First-principles data

compound; space group; case; method; result
cubic CdZnGa4O8; No. 216; +2.4% uniaxial strain along [110]; PBEsol; "volumetric mass density 6.267 g/cm³; ⟨d_NN⟩ 1.998 angstrom; shortest center-to-vertex distance in the Ga coordination polyhedron 1.975 angstrom; longest Ga–X distance (X = first-shell neighbor) 2.054 angstrom; mean transverse strain ε_trans -0.784 %"
Pb2CGe; R3m; -; PBEsol; "volumetric mass density 8.403 g/cm³; ⟨d_NN⟩ 2.442 angstrom; a-axis lattice constant 4.057 angstrom; unit-cell parameter c 41.51 angstrom; average distance from the Pb site to its first coordination shell 2.484 angstrom"